Simulation summary

[r²SCAN] (103) tetragonal TlCu2Se2 surface (I4/mmm): surface formation energy = 0.29 J/m^2
[r2SCAN+rVV10] Ca2Ta2O7 (Fd-3m), (110) surface (remark: may be polar): surface formation energy = 1.88 J/m^2
[r²SCAN] (11-21) trigonal Ta7N9 surface (P321): surface formation energy = 2.28 J/m^2
[r²SCAN] (001) orthorhombic Ba4PtCu3 surface (Amm2): surface formation energy = 0.23 J/m^2
[r²SCAN] (211) orthorhombic SrCu2GeSe4 surface (Ama2) (remark: may be polar): surface formation energy = 0.50 J/m^2
[r²SCAN] (101) triclinic Bi5Ti2Ta15Nb2O54 surface (P1): surface formation energy = 0.97 J/m^2
[r²SCAN] tetragonal magnesium germanium arsenide (MgGeAs2) (I-42d), (116) surface: surface formation energy = 0.74 J/m^2
[r2SCAN+rVV10] (11-26) rhombohedral Al2SbAs surface (R3m): surface formation energy = 0.92 J/m^2